Q: What does r2SCAN ΔSCF on r2SCAN+rVV10 geometries give for a surface Mo atom (bonded to O and 10 Mo, and to N of the adsorbate; 1.0 Å below the adsorbate-free surface's top heavy atom) beside intact adsorbed 1,2,4-triazole on Mo(110)-(2×1)-O (θ = 1/2, 3-fold hollow sites) (at a coverage of 0.89/nm²) (remark: its lab check passed, but had no case like this)?
A: The Mo 3d5/2 core-electron binding energy (CEBE) from E_F on a scale anchored to one measured line is 228.21 eV, the Mo 3d5/2 relative binding energy (substrate line set to zero) is 0.31 eV, the Mo 3d5/2 initial-state shift vs. the substrate line is 0.46 eV and the final-state (screening) contribution to the Mo 3d5/2 binding energy shift from the substrate line is -0.15 eV.

Task: estimate the HSE06-D3(BJ)//r2SCAN+rVV10 with a CCSD(T) cluster correction result for the etch step (*O)2Si(CH3)2 + HF(g) → (*O)2SiF(CH3) + CH4(g) (HF replacing CH3) on amorphous SiO2 functionalized with Si-CH3 at 4.1 groups per nm² (reacting Si: initial d(Si-O) = 1.64, 1.65 Å, d(Si-C) = 1.84, 1.85 Å, 1.84 Å bond broken, 1.45 nm² supercell) (remark: r2SCAN+rVV10 missed its lab check on barriers; may include the release of crowding strain; one patch of a glass that a learned potential made; one site of one small amorphous model).
Answer: reaction barrier measured from the adsorbed initial state 2.08 eV, TS energy relative to isolated reactants 1.74 eV and reverse activation energy relative to the adsorbed products 4.10 eV

Q: What does HSE06+rVV10 on r2SCAN+rVV10 geometries give for one manganese atom on an unsupported 1H-MoSe2 monolayer with a pair of selenium vacancies stacked directly above one another in the two faces (remark: the same calculation in r2SCAN+rVV10 missed its lab check; the top is a crossing of two electronic states)?
A: The transition-state energy for penetration relative to the free atom is -0.43 eV and the transition-state energy for passing through the sheet, relative to an adatom on the pristine sheet is 0.24 eV.

Q: What does RPBE//rev-vdW-DF2 give for BNB on Ir(211) (remark: the same calculation in rev-vdW-DF2 missed its lab check)?
A: The formation energy referenced to gas-phase BH3, NH3 and H2 is -2.66 eV.

Q: What does LAK on r2SCAN geometries give for an O atom (bonded to 1 Ga and 3 Zn; 2.65 Å from the defect) at an O vacancy (charge 0; the missing O was bonded to 2 Ga and 2 Zn; nearest metals Ga at 1.5 Å, Ga at 1.7 Å, Zn at 2.5 Å, Zn at 2.6 Å and Ga at 3.3 Å) in a-Ga-Zn-O (cation ratio Ga:Zn = 5:1) (remark: such values missed their lab check; a learned potential made the glass)?
A: The NQCC C_Q for ¹⁷O is 2.46 MHz.

Task: estimate the r2SCAN+rVV10 result for the N adatom on β-Si3N4(0001) bearing 6.0 NH2 and 6.0 NH groups per nm² (coverage 0.67 per nm², reacted: NH (with H from the surface, on N)) (remark: not checked against measurements; other products may be lower).
Answer: reactive adsorption energy relative to the gas-phase molecule (negative = exothermic) -2.68 eV

Q: What does r2SCAN + one-dimensional multiphonon theory with HSE06 coupling give for an oxygen–zinc divacancy (V(O)–V(Zn)) in IGZO in P2/m (ordered-cation cell, O site, neighbours 2 Ga + 2 Zn, d_avg = 1.99 Å, M = 0 μB (q = +2), M = 1 μB (q = +1), metastable at q = +1) (remark: one charge is never the lowest (negative U); one charge would lose its carrier to a band; from an extrapolated curve; such values missed their lab check badly, and real capture can be far faster)?
A: The direct MPE hole capture cross section at room temperature (initial charge +1) is 7.1e-21 cm².

Q: What does PBE0-D3(BJ)//ωB97X-D3(BJ) give for the dipolar dissociation (DD) channel e⁻ + PO2(OH) → O⁻ + [PO(OH)]⁺ + e⁻ (gas phase) (remark: not checked against measurements)?
A: The thermodynamic threshold (T = 0 K) is 14.35 eV.

Q: What does harmonic transition-state theory on RPBE//rev-vdW-DF2 give for the reaction RhO(EtCp)* → RhO* + (EtCp)* on Rh(211) (remark: a bond is so stretched that an adsorbate may be little more than its pieces; the saddle has no imaginary mode on a rigid slab; the barrier may be far too high, as the path may not begin at the reactant's lowest pose)?
A: The log10 of the rate constant of the forward reaction in s⁻¹ at 200 °C is 9.5, the log10 of the rate constant of the forward reaction in s⁻¹ at 300 °C is 10.0 and the log10 of the rate constant of the forward reaction in s⁻¹ at 400 °C is 10.4.

Q: What does r2SCAN+rVV10//rev-vdW-DF2 give for c-C5H6/IrAl(110) (Al/Ir-terminated) (remark: the same calculation in rev-vdW-DF2 missed its lab check on binding energies)?
A: The harmonic Gibbs free energy of adsorption at 10 Pa and 200 °C is -1.02 eV, the harmonic Gibbs free energy of adsorption at 10 Pa and 300 °C is -0.73 eV and the harmonic Gibbs free energy of adsorption at 10 Pa and 400 °C is -0.44 eV.

Q: What does r2SCAN give for an O atom (bonded to 1 In and 3 Zn; 3.35 Å from the defect) at an O vacancy (charge 0; the missing O was bonded to 2 Ga and 1 Zn; nearest metals Ga at 1.6 Å, Ga at 1.7 Å, Zn at 1.8 Å, Ga at 3.7 Å and Zn at 3.9 Å) in amorphous In-Ga-Zn oxide (In:Ga:Zn = 1:3:2) (remark: not checked against measurements; a learned potential made the glass; with the core hole its sign may differ)?
A: The initial-state O 1s core-level shift (CLS) from the mean O binding energy in the defect-free film is -0.04 eV and the initial-state O 1s core-level shift (CLS) from the same atom's binding energy in the pristine structure is 0.05 eV.

Task: estimate the transition-state theory on rev-vdW-DF2//r2SCAN+rVV10 result for MoOF4 adsorbed on clean TiSi2(001) with the C54 structure (surface cell area 1.57 nm², p = 10 Pa) (remark: not checked against measurements; a lower, reacted state exists; the slab has a lower form).
Answer: common logarithm of the fraction of sites occupied by the intact molecule at equilibrium at 250 °C, disregarding reactions 0.0

Task: estimate the HSE06 on r2SCAN geometries result for an H atom (neighbours Zn at 1.70 Å (which has 4 O), Zn at 2.04 Å (4 O); nearest O at 2.28 and 2.31 Å) with the most spin in its sphere at interstitial H (charge 0; as H on metal; nearest metals Zn at 1.7 Å, Zn at 2.0 Å, In at 2.9 Å, In at 3.0 Å and In at 3.2 Å) in amorphous In-Ga-Zn oxide (In:Ga:Zn = 3:1:1) (remark: a learned potential made the glass; the structure isn't a minimum in HSE06; this form is never the stable one in HSE06).
Answer: s-projected atomic spin population (PAW sphere) 0.264 electrons

Task: estimate the r2SCAN result for o-Hf0.5Zr0.5O2 (Pca2₁, polar) with 3.12% of O sites vacant and uncompensated ((111) film, +2% biaxial strain, Hf16Zr16O62 SQS cell, single domain, axis 1 = long axis, axis 3 ∥ P (fluorite reference)) (remark: not checked against measurements).
Answer: elastic stiffness coefficient c11 (Voigt notation) 291 GPa, elastic stiffness coefficient c22 (Voigt notation) 364 GPa, elastic stiffness coefficient c33 (Voigt notation) 349 GPa, elastic stiffness coefficient c23 (Voigt notation) 107 GPa, elastic stiffness coefficient c13 (Voigt notation) 73 GPa and elastic stiffness coefficient c12 (Voigt notation) 103 GPa

Q: What does optB88-vdW//rev-vdW-DF2 give for AlCl2 on Co(0001) (remark: the same calculation in rev-vdW-DF2 missed its lab check; some starts fell apart, so it may be short-lived)?
A: The formation energy with Al(s), HCl(g) and H2(g) as reference states is -3.70 eV.

Q: What does r2SCAN give for the boron–hydrogen complex (B(C)–H(i)) in carbon in Fd-3m (charge 0, C1 but nearly Cs symmetry, atom: the defect's H, with 1 C and 1 B as neighbours)?
A: The angle at the hydrogen atom between its bonds to C and B is 108 deg.